formula, space group, case, theory, remark, result
ordered GaP0.5Sb0.5, I-42d, "(110) surface plane, 16.3 Å film", r2SCAN+D3(BJ), -, E_vac − E_CBM 4.04 eV
LaYAgAl, P4mm, "(110) surface plane, 5.0 Å film", HSE, -, DOS within ~0.2 eV of EF 0.793 states/eV per atom
NaSr2LaS4, P2/m, "neutral vacant strontium site (Va_{Sr}) (site 1 of 2), 32-atom cell", r²SCAN, "doubtful: the moment doesn't fit the electron count, so bands are partly filled on this k-mesh", net spin magnetic moment per cell 1.753 μB; max. atomic spin moment ms 0.367 μB
CaZnSi, P6_3/mmc, -, DFT-LDA, -, DOS within ~0.4 eV of EF 0.289 states/eV per atom
Ti4Rh5Al, P4/mmm, "(101) surface plane, 11.5 Å film", HSE, doubtful: it includes the strain energy of another functional's geometry, specific surface energy 2.25 J m-2
Nb3Au2, I4/mmm, "gold-site calcium (Ca_{Au}), 1 in 10", r2SCAN+SOC, -, substitution energy E_sub 1.22 eV
SrBiBS4, C2/m, -, r²SCAN, -, hole eff. mass (directional harmonic avg.) 0.645 m₀
WPd4, I4/m, "(001) surface plane, 7.6 Å film", HSE, -, computed band-gap energy 0.00 eV
ordered GaAs0.875Sb0.125, P3m1, "neutral vacant arsenic site (Va_{As}) (site 4 of 7), 48-atom cell", r²SCAN, -, average outward displacement of the defect's nearest neighbors -0.331 Å; largest host-atom relaxation distance 0.510 Å
Sc4Pb5Ge3, Cm, -, optPBE-vdW, -, volume per atom 23.9 Å^3/atom
CaAg2SnS4, I-42m, "(100) surface plane, 15.3 Å film", HSE, -, computed minimum direct band gap 2.374 eV
Ca2CrPO7, Cm, "neutral vacant oxygen site (Va_{O}) (site 1 of 5), 33-atom cell", r²SCAN, -, average outward displacement of the defect's nearest neighbors 0.337 Å; largest host-atom relaxation distance 0.397 Å
Sn5Ge5Si2, Pm, "Sb substituting for Ge (next to 2 Ge and 2 Sn), 1 in 10", mBEEF, -, DOS within ~0.4 eV of EF 0.163 states/eV per atom
InSbS, Cm, "atomically thin sheet, 1 layer", HSE12, doubtful, valence band maximum below the vacuum level 7.14 eV
Mg3SnSe4, I-42m, -, evGW@r2SCAN, -, computed largest energy gap near the Fermi level 2.125 eV; computed energy separation between the highest filled and lowest empty states 2.125 eV
distrontium stannate, P4_2/ncm, "tin-site sodium (Na_{Sn}), 1 in 4", AM05, doubtful: it includes the strain energy of another functional's geometry, substitution energy E_sub 7.00 eV
Ti2Co3Si, P6_3/mmc, "titanium-site zirconium (Zr_{Ti}), 1 in 12", GGA-PBEsol, -, DOS within ~0.4 eV of EF 1.053 states/eV per atom
ordered LaCr2Si0.5Ge1.5C, I4mm, -, GGA-PBEsol, -, total magnetic moment per atom 0.14 μB per atom
MgScRhPd, F-43m, "(110) surface plane, 8.9 Å film", r2SCAN+SOC, doubtful, DOS within ~0.2 eV of EF 0.455 states/eV per atom
Sc3HfSn2C2, P3m1, "neutral vacant carbon site (Va_{C}) (next to 3 Hf and 3 Sc), 32-atom cell, from the pure elements", HSE, doubtful: it includes the strain energy of another functional's geometry, defect formation enthalpy ΔHf 3.01 eV
Mg4SnSb, P4/mmm, "(101) surface plane, 3.9 Å film", DFT-LDA, -, DOS within ~0.2 eV of EF 0.432 states/eV per atom
RbInPo, Cmcm, "(110) surface, 8.9 Å film", PET-MAD-S 1.6 (machine-learned potential), -, specific surface energy 0.41 J m-2
LaRhAsO, P4/nmm, "(100) surface plane, 8.2 Å film", GGA-PBEsol, -, DOS within ~0.2 eV of EF 0.224 states/eV per atom
In3NP2, Cmc21, "(110) surface, 3.8 Å film", HSE, -, computed band-gap energy 2.83 eV